When BaSrMgAs2 (Cmc21) is calculated with r2SCAN+rVV10, the net spin moment is 0.0 μB per atom.
We ran DFT-r2SCAN on Ba5La3Se8 (R-3m) and found that its formation energy from the elements is -2.3 eV/atom.
When the (101) face of Au<sub>2</sub>GaAlS<sub>4</sub> (#82) is calculated with DFT-r2SCAN (remark: perhaps lowered by a distortion), the surface energy γ is 0.2 J/m^2.
We ran DFT-r2SCAN on Lu2Co2I (P63/mmc) and found that its ρ is 8.86 g/cm³, its energy above the convex hull of competing phases is 31 meV per atom, its E<sub>coh</sub> is 4.42 eV/atom and its electronic DOS g(E<sub>F</sub>) is 0.34 per eV per atom.
We ran PBEsol+DMFT at 600 K on CuNi<sub>3</sub>O<sub>6</sub> (#65) and found that its magnetic-ion contribution to the states at the poorer edge of the DMFT gap (0 if there is no gap or a wide band sets it) is 0.00 %.
We ran PBEsol+DMFT at 600 K, paramagnetic on CaMn2O4-type manganese(II,III) oxide and found that its maximum DMFT instantaneous local moment √⟨m_z²⟩ is 4.85 μ_B, its largest screened local moment along one axis from paramagnetic DMFT is 4.83 μ_B and its PM-state E<sub>gap</sub> (DMFT) is 2.0 eV.
When CaV2O5 (Pmmn) is calculated with DFT-r2SCAN, the calculated lowest direct bandgap is 1.17 eV.
We ran the RPA on formation and cohesion (on r2SCAN's orbitals) on germanium ditelluride (GeTe<sub>2</sub>) (#164) and found that its random-phase-approximation (RPA) formation energy is 0.107 eV/atom and its E<sub>coh</sub> (RPA) is 2.66 eV/atom.
We ran DFT-r2SCAN on the (110) face of CaCu<sub>2</sub>Zn<sub>9</sub> (#141) and found that its surface energy γ is 1.2 J/m^2.
When Li4Ni3Ti3Nb2O16 (Cm) is calculated with r2SCAN+U, the net spin moment is 0.0 μB per atom.
When lead(IV) sulfide (PbS<sub>2</sub>) (#164) is calculated with DFT-HSE06, the calculated energy gap is 0.9 eV.
We ran DFT-r2SCAN on the (001) face of Li<sub>2</sub>SnS<sub>3</sub> (#15) and found that its surface energy γ is 0.5 J/m^2.
We ran r2SCAN+rVV10 on Cd<sub>4</sub>TeSe<sub>3</sub> (#25) and found that its B<sub>0</sub> is 51 GPa.
We ran the RPA on a second structure type (on r2SCAN's orbitals) on NaScTe<sub>2</sub> (#166) and found that its relative energy of the chalcopyrite polymorph in the random-phase approximation is 268 meV per atom and its absolute energy difference with respect to the chalcopyrite polymorph in the random-phase approximation is 268 meV per atom.
We ran G0W0@r2SCAN on rock-salt sodium chloride (#225) and found that its calculated minimum direct band gap (G0W0+SOC) is 8.62 eV and its calculated energy difference between the lowest direct and fundamental quasiparticle gaps (G₀W₀ including spin–orbit coupling) is 0.00 eV.
We ran DFT-r2SCAN on orthorhombic BaSi2 (Pnma) (temperature: 300) and found that its lattice thermal conductivity along the most conductive direction at 300 K (BTE, r2SCAN) is 1.60 W/m-K, its average lattice thermal conductivity κ<sub>L</sub> at 300 K without isotope scattering (Boltzmann transport equation, r2SCAN) is 1.45 W/m-K, its four-phonon scattering fraction for heat-carrying modes at 300 K from the Boltzmann transport equation with r2SCAN is 5.0 %, its phonon MFP at 50% of cumulative κ<sub>L</sub> at 300 K from the Boltzmann transport equation with r2SCAN is 33.9 nm, its r2SCAN phonon thermal conductivity in the a direction at 300 K from Boltzmann transport theory is 1.29 W/m-K and its b-axis lattice thermal conductivity at 300 K from the Boltzmann transport equation with r2SCAN is 1.60 W/m-K. In experiments on BaSi2 (Pnma), the thermal conductivity is 1.55 W/(m K) (293 K).
We ran DFT-r2SCAN on Cs<sub>2</sub>V<sub>3</sub>O<sub>8</sub> (#100) (remark: the magnetic order is undecided) and found that its largest atom-resolved magnetic moment is 0.62 μ_B, its net magnetization is 0.05 T and its energy of the lowest non-ferromagnetic order relative to the ferromagnetic state is 0.0 meV per magnetic atom.
We ran DFT-r2SCAN on BaPtH6 (R-3m) and found that its ρ is 5.80 g/cm³, its energy above the convex hull of competing phases is 75 meV per atom and its E<sub>coh</sub> is 3.19 eV/atom.
When MgMn<sub>5</sub>O<sub>8</sub> (#119) is calculated with PBEsol+DMFT at 600 K, the proportion of states on the magnetic ions at that gap's poorer edge is 62 %.
We ran DFT-r2SCAN on Ca<sub>3</sub>FeRhO<sub>6</sub> (#167) and found that its ρ is 4.79 g/cm³, its energy above the convex hull of competing phases is 15 meV per atom and its E<sub>coh</sub> is 5.42 eV/atom.
We ran r2SCAN+U on CuMnVO<sub>4</sub> (#63) and found that its ρ is 4.76 g/cm³ and its energy above the convex hull of competing phases is 9 meV per atom.
We ran DFT-r2SCAN on TaCo<sub>2</sub>Ni (#166) (remark: the magnetic order is undecided) and found that its largest atom-resolved magnetic moment is 0.70 μ_B, its net magnetization is 0.24 T, its spin polarization ratio at the Fermi energy (absolute value) is 68 % and its energy of the lowest non-ferromagnetic order relative to the ferromagnetic state is 1 meV per magnetic atom.
We ran diffusion Monte Carlo on cohesion (with LDA's fixed nodes) on Be<sub>2</sub>TeSe (#122) and found that its diffusion Monte Carlo cohesive energy is 3.67 eV/atom.
We ran r2SCAN+rVV10 on the (110) face of ZrCoBi (#216) (spin-unpolarized) and found that its E<sub>vac</sub> − E<sub>VBM</sub> is 4.1 eV.
When Zr<sub>4</sub>MnCu (#97) is calculated with DFT-r2SCAN, the calculated energy gap is 0.0 eV.
When Ti6PtIn (Fm-3m) is calculated with DFT-r2SCAN, the B<sub>0</sub> is 131 GPa.
We ran PBEsol+DMFT at 600 K with a fixed double counting, paramagnetic on HfNi<sub>4</sub>P<sub>2</sub> (#136) and found that its PM-state E<sub>gap</sub> (DMFT) is 0.0 eV, its m*/m<sub>DFT</sub> from DMFT is 1.30, its coefficient of the T-linear electronic heat capacity per formula unit in DMFT is 18.4 mJ/(mol K²), its maximum DMFT instantaneous local moment √⟨m_z²⟩ is 0.99 μ_B and its largest screened local moment along one axis from paramagnetic DMFT is 0.07 μ_B.
We ran r2SCAN+rVV10 on calcium plumbate (Ca<sub>2</sub>PbO<sub>4</sub>) (#55) and found that its formation energy from the elements is -2.4 eV/atom.
We ran r2SCAN+rVV10 on CdAs2 (I4122) and found that its ρ is 5.83 g/cm³, its energy above the convex hull of competing phases is -25 meV per atom and its E<sub>coh</sub> is 2.62 eV/atom. In experiments on CdAs2 (I4122), the density is 5.8 g/cm³ (tetragonal).
We ran DFT-r2SCAN on rhombohedral bismuth ferrite (#161) and found that its largest atom-resolved magnetic moment is 3.75 μ_B, its net magnetization is 0.00 T and its energy of the lowest non-ferromagnetic order relative to the ferromagnetic state is -280 meV per magnetic atom. When it is measured, the ordered moment is 3.7 μB (perovskite, for Fe, neutron diffraction). When BiFeO3 (rhombohedral R3c) is measured, the saturation magnetisation is 0.0149 T (film, 298 K, weak ferromagnetism, maximum field 30 kOe, substrate contribution subtracted, magnetic hysteresis loop).
When K<sub>2</sub>SiN<sub>2</sub> (#122) is calculated with DFT-r2SCAN, the ρ is 3.28 g/cm³, the energy above the convex hull of competing phases is 224 meV per atom and the E<sub>coh</sub> is 3.68 eV/atom.
We ran derived from r2SCAN and from AFQMC on cohesion (with the RPA's size correction) on MgSiAsP (#9) and found that its AFQMC cohesive energy per unit volume is 0.166 eV/Å³.